First-principles data

With PBE0-D3(BJ)/SMD//B3LYP-D4 with 12 explicit outer waters, we obtain for the aqueous half-reaction [TiOCl3(H2O)2]⁻ + H⁺ + e⁻ ⇌ [TiCl3(OH)(H2O)2]⁻ (remark: the method's mean absolute error on like measurements is 0.19 V) a standard electrode potential vs SHE of 0.14 V. With one-shot HSE06 on r²SCAN+rVV10 orbitals and geometries, we obtain for an unsupported 8-cation-layer (011) slab cleaved from ferroelectric o-ZrO<sub>2</sub> (Pca21) (polar axis along c, 3 HF adsorbed on each surface per 38 Å² cell) (remark: not checked against measurements; the bare film is only metastable; sensitive to the arrangement of H) an IE shift vs. bare film (from bulk E<sub>v</sub>, avg. of both faces) of 1.45 eV. Calculations on the reaction Cu(PEt3)* + PEt3(g) → Cu(PEt3)2* at a top Cu atom (originally bonded to 4 Cl) on CuCl2(001) (1.67 nm² cell) with RPBE//r²SCAN+rVV10 (remark: not checked against measurements; a lower magnetic state may exist; a state may be metastable; a structure isn't fully relaxed; another spin state is close in energy; includes a change of distant moments; its electronic state is in doubt) yield a ΔE of ligand uptake of -0.36 eV. Calculations on near-interface O vacancy in HfO<sub>2</sub>/GaAs(110) (0.8 Å into the amorphous HfO2 from interface 1, the upper (110) face of GaAs against HfO2, at a site bonded to 1 Ga + 2 Hf) with HSE06 (remark: one site in one model) yield a spin-only total magnetic moment of the supercell, charge state -2 of 0.00 μB and a minimum cross-vacancy Ga-Hf distance, q = -2 of 2.89 angstrom. With transition-state theory with Eckart tunneling on r²SCAN-D4//ωB97X-D3(BJ), we obtain for the gas-phase conversion of Al(CH<sub>3</sub>)<sub>2</sub>I to Al(CH<sub>3</sub>)I<sub>2</sub> via protonolysis by HI with release of CH<sub>4</sub> (remark: the same calculation in ωB97M-V missed its lab check on rates) a log10 of the high-pressure-limit rate constant (cm³ molecule⁻¹ s⁻¹) at 100 °C of -13.3, a log10 of the high-pressure-limit rate constant (cm³ molecule⁻¹ s⁻¹) at 200 °C of -13.3, a log10 of the high-pressure-limit rate constant (cm³ molecule⁻¹ s⁻¹) at 300 °C of -13.2 and a log10 of the high-pressure-limit rate constant (cm³ molecule⁻¹ s⁻¹) at 400 °C of -13.2. Calculations on interstitial O near the monoclinic HfO<sub>2</sub>(001)/amorphous SiO<sub>2</sub> interface (2.2 Å into the monoclinic HfO2 from interface 1, bonded to 2 Hf + 1 O at charge +2, bonded to 2 Hf + 1 Si at charge -2, Fermi level at the VBM of monoclinic HfO2, against O2 molecules) with HISS (remark: one site in one model; not converged with the cell's size; its depth differs with its charge; not checked against measurements) yield a formation energy of the defect with charge q = +2 of -2.70 eV. With rev-vdW-DF2 on r²SCAN+rVV10 geometries, we obtain for the reaction Si-O + H2 → Si-H + H-O of one molecule with one Si-O bond in SiO<sub>2</sub> (amorphous, ordinary density, from bond switching) (lowest identified by screening such bonds) (remark: barely checked against measurements; the glass is a bond-switching model; probably about 0.2 eV too low, to judge by coupled cluster on molecules; the attacked bond doesn't fully break) a ΔE‡ (relative to the separated gas molecule and glass) of 1.83 eV. With ωB97M-V//ωB97X-D3(BJ), we obtain for the gas-phase dissociation ZrCl3(hmds)⁻ → ZrCl2(hmds)⁻ + Cl (hmds: bis(trimethylsilyl)amido) (remark: not checked against measurements) a 0 K dissociation energy of 5.25 eV. Calculations on the reaction RhF6* → RhF5* + F* on Rh(111) precovered with 15.9 Zn per nm² (1.01 nm² cell) with harmonic transition-state theory on RPBE//rev-vdW-DF2 (remark: it may split as it lands; may be too fast, as any rise to the separated fragments isn't counted; further bonds break past the saddle) yield a log10 of the forward rate coefficient in s⁻¹ at 200 °C of 11.0, a log10 of the forward rate coefficient in s⁻¹ at 300 °C of 11.4 and a log10 of the forward rate coefficient in s⁻¹ at 400 °C of 11.7. Calculations on Al-site Si (Si<sub>Al</sub>) in theta-Al<sub>2</sub>O<sub>3</sub> (Al site with O coordination number 4 and average bond distance 1.77 Å, supercell moment 1 μB for charge 0, 0 μB for charge -1) with HSE06 (remark: one charge is never the lowest (negative U); from an extrapolated curve; such barriers missed their lab check, and real ones can be far lower) yield an activation barrier for capture of an electron at charge 0, Marcus model of 0.24 eV. With PBEsol, we obtain for CoSi<sub>2</sub> (space group Fm-3m, #225) (fluorite structure, uniaxial tension along [211], all other stress components relaxed) a Cauchy stress at 1% tensile strain of 2.05 GPa, a Cauchy stress at 2.5% tensile strain of 4.98 GPa, a Cauchy stress at 5% tensile strain of 9.29 GPa and a Cauchy stress at 7.5% tensile strain of 12.6 GPa. With PW6B95-D3(BJ)//ωB97X-D3(BJ), we obtain for the product complex of the gas-phase abstraction Rh(C2H4)2(acac) + O → Rh(CH3C(O)CHC(CH2)O)(C2H4)2 + OH (triplet; acac: acetylacetonate) (remark: not checked against measurements) a H − H(separated reactants) at 298 K of -147.1 kJ/mol. Calculations on interstitial H near the SiO<sub>2</sub>/Si<sub>0.5</sub>Ge<sub>0.5</sub>(001) interface, with Si<sub>0.5</sub>Ge<sub>0.5</sub> strained to match Si (distance to interface 1 = 0.6 Å, in a-SiO<sub>2</sub>, CN(Si) = 1 at q = +1, CN(Si) = 1 at q = -1) with HISS (remark: one site in one model; includes a wider rearrangement of the stack; its rebonding leaves an atom further out short of a bond; the same calculation in HSE06 missed its lab check) yield a defect transition level (+1/0) above E<sub>V</sub> of Si<sub>0.5</sub>Ge<sub>0.5</sub> of 0.56 eV. Calculations on Cl–H bond cleavage in HCl* on Si-terminated Mo<sub>3</sub>Si(110) precovered to 8.9 C per nm² (surface cell area 1.35 nm²) with optB88-vdW//rev-vdW-DF2 (remark: the same calculation in rev-vdW-DF2 missed its lab check on clean surfaces' barriers; the surface itself rearranges; may include a further rebuilding of the surface) yield a transition-state energy relative to the adsorbed reactant of 0.27 eV and a reverse activation barrier from the separately adsorbed products of 2.05 eV. With RPBE on r²SCAN geometries, we obtain for Sn diffusing by the vacancy mechanism in RuSi (space group Pm-3m, #221) (Sn substituting for Ru together with an Ru vacancy as the initial state, whose lowest-energy solute-vacancy complex places Sn on an Si site) (remark: not checked against measurements; may not be converged with the cell's size; the host rearranges differently round the pair and the lone vacancy) a vacancy–solute binding energy, positive for attraction of 0.54 eV. With BEEF-vdW on rev-vdW-DF2 geometries, we obtain for an ordered monolayer of the phosphonic acid C2H7O3P (R-PO(OH)2 → RPO3H* + H*, R = ethyl, H* on a surface anion) on bare GaN(10-10) (4.06 molecules per nm², 2 per cell) (remark: this kind of calculation missed its lab check; such changes were mostly too negative; protons moved, so the layer isn't quite the equation's product) a work function change upon coating (vacuum level shift, no band bending) of 0.60 eV. Calculations on an ordered monolayer of the thiol C8H18S (R-SH → RS* + ½ H2, R = octyl) on clean Nb(110) single-crystal surface (2-molecule cell, 5.21 molecules/nm²) with rev-vdW-DF2 (remark: this kind of calculation missed its lab check; such tilts were far too large) yield an average inclination of the tails to the substrate normal of 29 deg. With r2SCAN, we obtain for a Zn atom (bonded to 4 O at 1.89 to 2.02 Å) in amorphous In-Zn oxide (In:Zn = 2:1) (defect-free, quenched sample 4) (remark: such values missed their lab check; a learned potential made the glass) a C_Q (e²qQ/h) of ⁶⁷Zn of 21.4 MHz and an asymmetry η<sub>Q</sub> of the quadrupole coupling tensor of 0.51. With RPBE//rev-vdW-DF2, we obtain for the reaction CH3CH2I* → CH3CHI* + H* on Ru(0001) precovered with 0.6 cymene per nm² (1.59 nm² cell, cymene: p-cymene) (remark: any barrier to entering the layer is left out; only an estimate, as no saddle converged; further bonds break past the saddle; the top lies below the separated reactants or products) an apparent activation energy relative to the gas-phase reactant of 0.44 eV. With PBEsol ΔSCF on HSE06 geometries, we obtain for an O atom (bonded to 1 H at 1.02 Å, 1 Si at 1.67 Å and 1 In at 2.20 Å; bonded to the added H; 1.7 Å into the amorphous SiO2 from the interface) at an O vacancy with added H (charge +1; 1.3 Å into the amorphous SiO2 from the interface) in a stack of amorphous SiO2 on amorphous InGaZnO4 (remark: atoms' shifts narrowly missed their lab check; one small model of the interface; includes a wider rearrangement of the stack; atoms move off their sites; the passivant doesn't stay bonded at the defect; a lower structure may be missing; includes this model's interface dipole) an E<sub>B</sub> − ⟨E<sub>B</sub>⟩ for O 1s (average taken inside the amorphous InGaZnO<sub>4</sub> without the defect) of 2.26 eV, an O 1s initial-state shift with respect to the average binding energy in the interior of the amorphous InGaZnO<sub>4</sub> without the defect of 0.90 eV and a final-state shift ΔE<sub>FS</sub>(O 1s) vs. the mean line inside a-InGaZnO<sub>4</sub> without the defect of 1.36 eV. With LAK on r²SCAN geometries, we obtain for an O atom (bonded to 3 Ga; 3.69 Å from the defect) at an O vacancy (charge +2; the missing O was bonded to 2 Ga; nearest metals Ga at 2.5 Å, Ga at 2.9 Å, Ga at 3.2 Å, Ga at 3.4 Å and Ga at 3.6 Å) in amorphous Ga<sub>2</sub>O<sub>3</sub> (a-Ga<sub>2</sub>O<sub>3</sub>) (remark: such values missed their lab check; a learned potential made the glass; includes a lasting rearrangement of the glass) a ¹⁷O quadrupole coupling constant (C_Q) of 3.97 MHz. With HSE06-D3(BJ)//r²SCAN+rVV10, we obtain for the reaction Bi(CH3)3(g) → Bi(CH3)2* + CH3* (dissociative adsorption; Bi(CH3)2 goes to the P atom and CH3 to the Ga atom) at two bonded surface atoms (bare Ga and bare P) on clean (110)-oriented GaP surface (1.25 nm² supercell) (remark: r2SCAN+rVV10 missed its lab check on barriers) an E<sub>act</sub> (adsorbed reactants → TS) of 1.19 eV, a transition-state energy relative to the separated reactants of -0.04 eV and a ΔE‡_rev of 1.93 eV. Calculations on the reaction O-H* + WF6 → O-WF5* + HF (first ligand exchange) on hydroxylated hexagonal La2O3(0001), with 10.0 OH per nm² (1.20 nm² cell) with rev-vdW-DF2//r²SCAN+rVV10 (remark: r2SCAN+rVV10 missed its lab check on barriers; a higher saddle may lie on the way; other bonds change too) yield a transition-state energy relative to the separated reactants of -1.90 eV and a reverse reaction barrier relative to the adsorbed product state of 0.80 eV. Calculations on a Ga atom (bonded to 5 O; to 4 O without the defect; 3.84 Å from the defect) at an O vacancy with one H 3.5 Å away (charge -1; as H on metal; the missing O was bonded to 1 In and 2 Ga; the metals nearest to the vacant site are In at 1.5 Å, Ga at 1.7 Å, In at 2.6 Å, Ga at 2.9 Å and Ga at 3.2 Å) in amorphous In-Ga-Zn oxide (In:Ga:Zn = 1:2:1) with r2SCAN (remark: not checked against measurements; a learned potential made the glass; metals trap two of the electrons, and in HSE06 such forms are almost never as stable as charge +1; without the cell's charged background, about 0.2 eV higher per unit of positive charge; with the core hole its sign may differ) yield an initial-state chemical shift of the Ga 1s binding energy from its mean in the defect-free film of -0.56 eV and a change in the atom's initial-state Ga 1s binding energy on introducing the defect of -0.34 eV. With r²SCAN-D4/SMD//B3LYP-D4 with 12 explicit outer waters, we obtain for H⁺ release from aqueous [Sr(C<sub>4</sub>H<sub>5</sub>O<sub>6</sub>)(H<sub>2</sub>O)<sub>7</sub>]⁺ with elimination of H<sub>2</sub>O to form dissolved [Sr(C<sub>4</sub>H<sub>4</sub>O<sub>6</sub>)(H<sub>2</sub>O)<sub>6</sub>] (ligand, in any protonation state: L-tartrate) (remark: the same calculation in ωB97M-V/SMD missed its lab check; the method's mean absolute error on like measurements is 2.6 log units) a −log₁₀ K<sub>a</sub> (T = 25 °C) of 3.0. With HSE06, we obtain for the Nb adatom defect in free-standing monolayer MoS<sub>2</sub> (2H phase) (remark: the same atoms are lower as another defect; such sites, shapes and spins missed their lab check) a vertical distance of Nb above the outermost atomic plane, charge +1 of 1.52 angstrom, a Bader charge on Nb (q = +1) of 1.17 e, a net spin magnetic moment (q = 0) of 5 μB, a nearest-neighbor Nb–S distance in charge state 0 of 2.37 angstrom, a vertical distance of Nb above the outermost atomic plane, charge 0 of 1.42 angstrom and a Bader charge on Nb (q = 0) of 1.08 e. Calculations on gaseous Ni(Me-amd)2 (name: bis(N,N'-dimethylacetamidinato)nickel) with binary-encounter-Bethe (BEB) theory on Hartree-Fock orbitals with an ωB97M-V threshold (remark: not checked against measurements; its ionization threshold is unsure) yield a total electron ionization cross section at 8 eV of 0.291 Å², a total electron ionization cross section at 10 eV of 1.03 Å², a total electron ionization cross section at 12 eV of 1.93 Å², a total electron ionization cross section at 15 eV of 4.08 Å², a total electron ionization cross section at 20 eV of 9.75 Å² and a total electron ionization cross section at 30 eV of 18.9 Å². With LAK ΔSCF on r²SCAN geometries, we obtain for amorphous 1:3:6 indium-gallium-zinc oxide (defect-free) (remark: such values missed their lab check; a learned potential made the glass) a Δ⟨BE(O 1s) − BE(In 3d)⟩ vs crystalline In<sub>2</sub>O<sub>3</sub>, max over 8 quenched samples of 0.39 eV, a 1σ variation of the shift in mean ΔBE(O 1s − In 3d) across 8 quenched models of 0.11 eV, a change in mean BE difference (O 1s minus Zn 2p) relative to crystalline ZnO, 8-sample quench average of -0.25 eV, a ΔΔE_B(O 1s − Zn 2p), atom-averaged, relative to crystalline ZnO, lowest of 8 quenched samples of -0.28 eV, a Δ⟨BE(O 1s) − BE(Zn 2p)⟩ vs crystalline ZnO, max over 8 quenched samples of -0.22 eV and a 1σ variation of the shift in mean ΔBE(O 1s − Zn 2p) across 8 quenched models of 0.02 eV. With DD-r²SCAN, we obtain for Tc on In's site in bixbyite In2O3 (space group Ia-3) (on the In site with 6 O neighbours at a mean 2.19 Å, net spin 2 μB at charge +2 and 3 μB at charge +1, in a metastable form at charge +1) (remark: such values missed their lab check) a vertical emission energy for recombination of a conduction band electron with the defect in charge state +2 of 0.36 eV and a vertical defect-to-conduction-band transition energy, initial charge +1 of 2.76 eV. Calculations on an O vacancy with added H near the interface of orthorhombic Hf0.5Zr0.5O2(100) on amorphous SiO2 (1.8 Å into the orthorhombic Hf0.5Zr0.5O2 from interface 2) with HSE06 (remark: one site in one model; not checked against measurements) yield a binding energy (positive if bound) relative to interstitial H 6.2 Å into the orthorhombic Hf0.5Zr0.5O2 (Fermi level at the CBM of orthorhombic Hf0.5Zr0.5O2) of -0.49 eV. Calculations on the ligand transfer F* + SiCl(CH3)3 → Cl* + SiF(CH3)3, which hands Cl to a top Si atom (originally bonded to 3 N and 1 F) on Si<sub>3</sub>N<sub>4</sub>(0001) (beta phase) with surface concentrations of 6.0 × 10¹⁴ F/cm² and 6.0 × 10¹⁴ NH/cm² (1.50 nm² surface cell) with ωB97M-V//r²SCAN+rVV10 with a CCSD(T) cluster correction (remark: not checked against measurements) yield a binding energy of the reactant on the surface before reaction (negative if bound) of -0.49 eV, an overall reaction energy, separated reactants to separated products of 0.24 eV, a ΔE from separated reactants to adsorbed products, prior to desorption of -0.36 eV and a ΔE<sub>des</sub> of the gaseous product of 0.60 eV. Calculations on CH<sub>2</sub>CH(ads) → C<sub>2</sub>H<sub>2</sub>(ads) + H(ads) on Al/Cu-terminated θ-CuAl<sub>2</sub>(101) with r²SCAN+rVV10//rev-vdW-DF2 (remark: not checked against measurements) yield a reaction energy for separately adsorbed reactants and products of 0.14 eV.